First-principles data

Formula & Symmetry & Case & Theory & Remark & Result \\
\hline
Ti$_{5}$CrRh$_{4}$ & P4/mmm & (110) facet, film thickness 8.4 Å & DFT-PBEsol & - & mean NN distance 2.558 angstrom; film thickness measured between the outermost atomic centers 6.638 angstrom; shortest interatomic contact 2.463 angstrom \\
HgTl$_{4}$S$_{2}$ & P-1 & (100) facet, film thickness 7.8 Å & HISS+SOC & doubtful: it includes the strain energy of another functional's geometry & γ$_{surf}$ 0.16 J/m2 \\
RhCu$_{2}$ & P-3m1 & (0001) facet, film thickness 12.5 Å & DFT-PBEsol & - & electron work function 5.09 eV \\
InGa2Al2N5 & I4mm & neutral Al-on-Ga antisite (6-fold site), 50-atom cell & DD-r²SCANH+SOC & - & theoretical maximum gap around the Fermi energy 2.047 eV; theoretical gap between the highest occupied and lowest unoccupied levels 2.047 eV \\